Within rev-vdW-DF2, Ir(cyclo[C(CHCH3)CHCHCHCH]) adsorbed on Si-terminated IrSi(011) (axes b < a < c) is found to have an adsorbate net charge from Bader charge analysis of -0.74 e, a work function change upon adsorption at one adsorbate per 1.57 nm² of -0.78 eV and a top harmonic vibrational frequency of the adsorbed species of 3158 cm⁻¹.
the gas-phase dissociative electron attachment e⁻ + PH2(OEt) → PH2 + OEt⁻ was studied in r2SCAN-D4//ωB97X-D3(BJ) (remark: not checked against measurements), where its thermochemical threshold Eth(0 K) equals 1.55 eV.
gaseous GeEt3Cl (name: chlorotriethylgermane) was studied in ωB97X-D3(BJ), where its centre-to-ligand Ge–C distance equals 1.947 Å, its distance between Ge and Cl equals 2.184 Å, its angle between two Ge–C bonds equals 113 °, its smallest ∠(C–Ge–Cl) equals 105 ° and its widest C–Ge–Cl angle equals 106 °.
Within RPBE//rev-vdW-DF2, adsorbed CH3NCH on the silicon-terminated (210) surface of TiSi (indexed with b < c < a) (remark: the same calculation in rev-vdW-DF2 missed its lab check) is found to have an energy of formation from CH4(g), NH3(g) and H2(g) of 3.08 eV.
a near-interface N vacancy in SiO2/Si3N4 (5.8 Å into a-Si3N4 from interface 1, 3 Si neighbors, EF = E_VBM(a-Si3N4), N2 molecule reference) was studied in HISS (remark: one site in one model; includes a wider rearrangement of the stack; not converged with the cell's size; not checked against measurements), where its defect formation energy in charge state +3 equals -0.68 eV.
Within PBE0-D3(BJ), the gas-phase reaction GaH2F → GaHF + H is found to have a r(Ga-H), leaving ligand, reactant geometry of 1.540 Å, a total bond order to the leaving ligand (Wiberg-Mayer analysis) of 0.92, a relaxed force constant of the dissociating bond of 242 N/m, a QTAIM charge of the leaving ligand in the reactant of -0.35 e and an electronic dissociation energy to unrelaxed fragments of 334 kJ mol⁻¹.
Au on Si's site in diamond cubic Si in Fd-3m was studied in r2SCAN with HSE06 band edges, where its most positive stable charge state equals 1 e and its lowest stable charge state equals -1 e.
Within r2SCAN+rVV10//rev-vdW-DF2, CHCHC(C)O(ads) on Mo(321) (remark: the same calculation in rev-vdW-DF2 missed its lab check) is found to have an energy of formation from CH4(g), H2O(g) and H2(g) of 2.80 eV.
The reaction N-H* + Hf(NMe2)4 → N-Hf(NMe2)3* + HNMe2 (Hf(NMe2)4 = tetrakis(dimethylamido)hafnium) at a full inhibitor layer of butanoic acid (bound by nPrCOOH + NH2* → C4H7O2* + NH3; 4.3 per nm²), less one molecule per cell, on a-Si3N4 surface bearing 4.3 NH2 groups and 4.3 NH groups per nm² (lateral cell area: 1.16 nm²) was studied in r2SCAN+rVV10 (remark: not checked against measurements; an unconfirmed saddle; its edge-sharing tetrahedra may be unusually reactive; one patch of a glass that a learned potential made; the slab has a lower form), where its transition-state level, with the zero of energy at the separated reactants equals 1.13 eV, its Ea from the adsorbed state equals 1.91 eV and its ΔETS, inhibited minus uninhibited surface, each at its best site equals 2.04 eV.
Within RPBE on r2SCAN geometries, [100](001) slip in Si2Ti in Cmcm (slip between atomic layers separated by 1.78 Å, b > c > a) (remark: not checked against measurements) is found to have a γus (normal and lateral relaxation) of 1305 mJ/m².
the [CoI(H2O)5]⁺ cation in water (octahedral quartet, three unpaired electrons) was studied in ωB97M-V/SMD//B3LYP-D4 with no outer waters, where its WBI of the Co-I bond equals 0.29, its WBI_min(Co–OH2) equals 0.13 and its max. WBI(Co–OH2) equals 0.16.
Within optB88-vdW//rev-vdW-DF2, CH2CCCCH2 adsorbed on the Co/Si termination of CoSi2(110) (remark: the same calculation in rev-vdW-DF2 missed its lab check) is found to have a chemisorption or physisorption energy (negative if bound) of -3.14 eV and a formation energy referenced to gas-phase CH4 and H2 of 5.88 eV.
Within rev-vdW-DF2, the Si_Ni substitutional defect in the first atomic layer of the Ni-terminated δ-Ni2Si(100) surface (shortest axis b, longest axis c) (remark: this method missed its lab check on pure metals) is found to have an energy of the impurity at this site relative to the same kind of site 4.4 Å deep (negative means more stable here) of -1.53 eV.
an O vacancy in an m-HfO2(001) stack contacted on both sides by Ti3AlC(001) electrodes (interface #1, 8.7 Å from the electrode's outermost atomic layer, in the monoclinic phase of HfO2, CN = 3 (Hf), 7.5×10¹³/cm²) was studied in HSE06 (remark: one site in one model; includes a false magnetism of the electrode), where its defect charge state q at the Fermi level of the electrode equals 0.00 e, its defect-to-electrode electron transfer (Bader charge analysis) equals -0.01 and its shortest distance across the vacancy, Hf-Hf equals 3.32 Å.
Ti-site-substituted SrTiO3 in the perovskite structure (1 Zr per 4 f.u.) (epitaxial (001) film, +2% in-plane biaxial strain, P1 symmetry, axes apc ≤ bpc) was studied in PBEsol (remark: not checked against measurements; for one orientation of the dopants), where its lattice constant a equals 4.026 Å, its b-axis lattice constant equals 4.026 Å, its lattice constant c equals 3.892 Å, its cell volume divided by the number of formula units equals 63.09 Å^3, its average M–X–M angle between connected octahedra equals 163.9 ° and its maximum lattice angle deviation from 90° equals 0.1 °.
Within HSE06 on r2SCAN geometries, an In atom (bonded to 4 O at 2.06 to 2.13 Å) in amorphous In-Ga-O with In:Ga = 3:1 (quenched structure 1, no defects) (remark: such values missed their lab check, which had only other elements; a learned potential made the glass) is found to have a ¹¹⁵In nuclear quadrupole coupling constant (C_Q) of -196 MHz.